Computed values

According to GGA-PBEsol, polar orthorhombic (Pca21) ZrO2 with Mg on 6.25% of the cation sites and compensating vacancies on 3.12% of the O sites ((001) film at +2% biaxial strain, one quasi-random Zr30Mg2O62 cell, uniform polarization reversal through the tetragonal structure) (remark: not checked against measurements; the tetragonal structure is distorted) has a barrier height for polarization switching of 16.1 meV per formula unit, an energy of the switched state relative to the initial state, with the dopant sites unchanged of 1.9 meV per formula unit and a Ps = ΔP/2 along the c axis of 39.1 μC/cm². According to GGA-PBEsol, wurtzite GaN with In on 8.33% of the cation sites ((0001) film at -3% biaxial strain, one quasi-random Ga44In4N48 cell, uniform polarization reversal through the layered hexagonal structure) (remark: not checked against measurements) has a barrier height for polarization switching of 647.3 meV per formula unit, an energy of the switched state relative to the initial state, with the dopant sites unchanged of 0.0 meV per formula unit and a Ps = ΔP/2 along the c axis of 144.1 μC/cm². At the LDA level, wurtzite ZnO with Hf on 2.08% of the cation sites and compensating vacancies on 2.08% of the cation sites (stress-free, one quasi-random Zn46HfO48 cell, lowest unconstrained path found for polarization reversal in 48 formula units) (remark: not checked against measurements) shows a barrier height for polarization switching of 56.7 meV per formula unit. At the GGA-PBEsol level, polar orthorhombic (Pca21) HfO2 with N on 3.12% of the anion sites and F on 3.12% of the anion sites (stress-free, Hf32O60N2F2 cell, uniform polarization reversal through the tetragonal structure) (remark: not checked against measurements; the tetragonal structure is distorted) shows a barrier height for polarization switching of 81.5 meV per formula unit, an energy of the switched state relative to the initial state, with the dopant sites unchanged of -0.1 meV per formula unit and a Ps = ΔP/2 along the c axis of 51.5 μC/cm².